Simulation summary

orthorhombic NaCuAl₂Te₄ (No. 31) was studied in r2SCAN+rVV10, where its theoretical density equals 4.48 g/cm³, its E_compound − E_competing phases equals 61 meV atom⁻¹ and its cohesive energy (E_coh) equals 3.39 eV/atom.

hexagonal ordered Hf₀.₅Zr₀.₅N (No. 194) was studied in DFT (r2SCAN), where its theoretical density equals 10.45 g/cm³, its E_compound − E_competing phases equals 61 meV atom⁻¹, its cohesive energy (E_coh) equals 7.32 eV/atom and its density of states at the Fermi level equals 0.15 per eV per atom.